Computed values

At the r²SCAN level, O7 Sb1 Y3 (space group P-1) shows an electron DOS mass m_de of 0.64 m_e, a N_C (300 K) of 1.3e+19 cm^-3, a ΔE to next CB of 1.31 eV, an effective mass (holes) of 4.0 m_e, an effective hole mass for density of states calculations of 8.0 m_e and an effective DOS N_v (T = 300 K) of 5.6e+20 cm^-3.
At the r2SCAN+U level, Ir1 O9 V3 (space group C2/c) shows an electron DOS mass m_de of 2.8 m_e, a N_C (300 K) of 1.2e+20 cm^-3, a ΔE to next CB of 0.03 eV, an effective mass (holes) of 2.3 m_e, an effective hole mass for density of states calculations of 4.5 m_e and an effective DOS N_v (T = 300 K) of 2.4e+20 cm^-3.
According to r2SCAN+U, F6 In1 Ni1 (space group P-1) has an electron DOS mass m_de of 7.3 m_e, a N_C (300 K) of 5e+20 cm^-3, an energy separation to the next conduction band of the same spin of 4.82 eV, a ΔE from CBM to opposite-spin CBM of 1.50 eV, an effective mass (holes) of 2.4 m_e and an effective hole mass for density of states calculations of 1.8 m_e.
At the r2SCAN+rVV10 level, C11H15N5O6 (space group P21) shows an electron DOS mass m_de of 7.4 m_e, a N_C (300 K) of 5.1e+20 cm^-3, a ΔE to next CB of 0.00 eV, an effective mass (holes) of 10 m_e, an effective hole mass for density of states calculations of 6.5 m_e and an effective DOS N_v (T = 300 K) of 4.2e+20 cm^-3.
At the r²SCAN level, Fe1 Hf1 Na1 S3 (space group P-1) shows an electron DOS mass m_de of 2.1 m_e, a N_C (300 K) of 7.9e+19 cm^-3, an energy separation to the next conduction band of the same spin of 0.16 eV, an effective mass (holes) of 2.9 m_e, an effective hole mass for density of states calculations of 4.7 m_e and an effective DOS N_v (T = 300 K) of 2.6e+20 cm^-3.
According to r2SCAN+rVV10, In1 Nb4 Se4 Te4 (space group R3m) has an electron DOS mass m_de of 5.7 m_e, a N_C (300 K) of 3.4e+20 cm^-3, an energy separation to the next conduction band of the same spin of 0.07 eV, a ΔE from CBM to opposite-spin CBM of 0.07 eV, an effective mass (holes) of 6.3 m_e and an effective hole mass for density of states calculations of 7.1 m_e.
At the r2SCAN+U level, Al1 H2 K1 Ni3 O12 Si3 (space group P1) shows an electron DOS mass m_de of 0.34 m_e, a N_C (300 K) of 5e+18 cm^-3, an energy separation to the next conduction band of the same spin of 0.62 eV, a ΔE from CBM to opposite-spin CBM of 0.06 eV, an effective mass (holes) of 3.4 m_e and an effective hole mass for density of states calculations of 3.7 m_e.
At the r2SCAN+rVV10 level, Se2 Ta3 (space group Aem2) shows an electron DOS mass m_de of 1.8 m_e, a N_C (300 K) of 5.8e+19 cm^-3, a ΔE to next CB of 0.02 eV, an effective mass (holes) of 0.77 m_e, an effective hole mass for density of states calculations of 1.9 m_e and an effective DOS N_v (T = 300 K) of 6.4e+19 cm^-3.